Calculated properties

We ran r2SCAN on NdAl3(BO3)4 (space group R32) and found that its electronic part of the relative permittivity at the r²SCAN level is 3.13.
We ran r2SCAN on Li5Zr2N4 (space group P-3m1, #164) and found that its density is 4.37 g/cm³, its ΔE vs. competing phases is 168 meV/atom, its E_coh is 4.52 eV per atom and its density of states at the Fermi energy is 0.22 per eV per atom.
We ran r2SCAN on Be4IBrF6 (space group Cm) and found that its magnetization M is 0.00 μ_B/atom.
When Bi2ZnTiO6 (space group R3) is calculated with HSE06, the calculated min. direct gap is 4.32 eV and the density is 8.06 g/cm³.